Calculated properties

We ran r2SCAN+SOC on Sc₅Co₄Sn (P4/mmm) and found that its orbital moments (spins along c, Sn) is -0.002 μB and its orbital moments (spins along a, Sn) is -0.003 μB.

When ZrFe₅Al₇ (Imm2) is calculated with r2SCAN+SOC, the orbital moments (spins along c, Zr) is -0.015 μB and the orbital moments (spins along b, Zr) is -0.016 μB.

We ran r2SCAN+SOC on CrMnNi2 (I4/mmm) and found that its orbital moments (spins along c, Cr) is -0.007 μB, its orbital moments (spins along c, Mn) is 0.014 μB, its orbital moments (spins along a, Cr) is 0.002 μB and its orbital moments (spins along a, Mn) is 0.013 μB.

We ran r2SCAN+SOC on HfVPd₆ (P4/mmm) and found that its orbital moments (spins along c, Hf) is -0.004 μB, its orbital moments (spins along c, V) is 0.003 μB, its orbital moments (spins along a, Hf) is 0.001 μB and its orbital moments (spins along a, V) is -0.017 μB.

We ran r2SCAN+SOC on Sc₃MnAl₃Ge₂ (P6̄2m) and found that its orbital moments (spins along c, Mn) is 0.018 μB and its orbital moments (spins along a, Mn) is 0.017 μB.

We ran r2SCAN+SOC on CoNi₂Cu₂ (P3̄m1) and found that its orbital moments (spins along a, Co) is 0.078 μB.

When HfFeSi (P6̄2m) is calculated with r2SCAN+SOC, the orbital moments (spins along [120], Fe) is 0.069 μB.

When V₂CrIr₂CuAl₂ (P4̄m2) is calculated with r2SCAN+SOC, the orbital moments (spins along c, Cr) is 0.039 μB, the orbital moments (spins along a, V) is 0.005 μB and the orbital moments (spins along a, Cr) is 0.020 μB.

When marcasite CoS₂ is calculated with r2SCAN+SOC, the orbital moments (spins along a, Co) is 0.025 μB.

We ran r2SCAN+SOC on Y₂CoNi₃ (R3̄m) and found that its orbital moments (spins along [0.05 0.10 1], Ni) is 0.015 μB and its orbital moments (spins along [0.05 0.10 1], Co) is 0.084 μB.

When NbCo2Ir (Cmcm) is calculated with r2SCAN+SOC, the orbital moments (spins along c, Co) is 0.066 μB.

When Co₂RhGa₄ (I4/mmm) is calculated with r2SCAN+SOC, the orbital moments (spins along c, Co) is 0.035 μB.

We ran r2SCAN+SOC on Ni₃Pt (Pmm2) and found that its orbital moments (spins along c, Pt) is 0.088 μB and its orbital moments (spins along b, Pt) is 0.086 μB.

When La₁₂Co₆Sn (Im3̄) is calculated with r2SCAN+SOC, the orbital moments (spins along c, La) is -0.005 μB.

We ran r2SCAN+SOC on MnNi₂Pd₉ (P4/mmm) and found that its orbital moments (spins along c, Mn) is 0.014 μB and its orbital moments (spins along a, Mn) is 0.015 μB.

We ran r2SCAN+SOC on Fe6NiRh (Cmmm) and found that its orbital moments (spins along a, Rh) is 0.058 μB and its orbital moments (spins along c, Rh) is 0.058 μB.